[PET-OMAD-S (machine-learned potential)] monoclinic Sc3SiSe2 (C2/c, No. 15), neutral H interstitial (H_i), 36-atom cell, from the pure elements: formation energy = 0.21 eV
[HSE06] orthorhombic Sr2Zn3InAl4 (C222, No. 21), substitutional Li impurity at the Zn site (Li_Zn) (4-fold site), 1 in 9: substitution energy = -0.05 eV
[LDA] tetragonal K5AuI4 (I4/mmm, No. 139): calculated band gap = 2.93 eV
[PBEsol] trigonal SnGeSi4 (P3m1, No. 156): bulk modulus = 75 GPa
[TASK] Hg3Zn4Te7 (P1), Cd substituting for Hg (site 1 of 3), 1 in 6: calculated widest gap near the Fermi level = 1.165 eV, calculated gap between filled and empty levels = 1.165 eV
[HSE06+D3(BJ)] Al2Te2S3 (C2/m): formation energy = -0.62 eV per atom
[LDA] orthorhombic Co5Al3Ga3 (Imm2, No. 44): density of states within about 0.4 eV of the Fermi level = 0.502 states/eV per atom
[PBEsol] tetragonal Sc5Al3 (I4/mmm, No. 139), (100) face, 6.5 Å film: density of states within about 0.2 eV of the Fermi level = 1.486 states/eV per atom
[MACE-MPA-0 (machine-learned potential)] tetragonal FeRh2Co (I-4m2, No. 119): bulk modulus = 210 GPa
[WC] orthorhombic SrIn5 (Cmmm, No. 65), (100) face, 9.4 Å film: work function = 3.39 eV
[AM05] La6ZnIn5 (Cmmm), (100) surface, 8.2 Å film: work function = 2.81 eV
[PBEsol] tetragonal CaCu2P2 (P4/nmm, No. 129), neutral Cu monovacancy (V_Cu) (4-fold site), 30-atom cell: density of states within about 0.4 eV of the Fermi level = 0.331 states/eV per atom
[PBEsol] Heusler FeCo2Ge (Fm-3m), As substituting for Co, 1 in 16: substitution energy = 2.46 eV
[HSE06] HfSn2Se6, 2D form: calculated widest gap near the Fermi level = 1.165 eV, calculated gap between filled and empty levels = 1.165 eV
[WC] A15 V3Al, substitutional Nb impurity at the Al site (Nb_Al), 25% Nb: density of states within about 0.4 eV of the Fermi level = 1.304 states/eV per atom
[r2SCAN] Mn2AlO6, (10-10) film, about 8 Å thick (on the ordered crystal's own axes): density of states within about 0.2 eV of the Fermi level = 0.268 states/eV per atom, spin polarisation near the Fermi level = 100 %, largest spin moment on one atom = 2.695 μB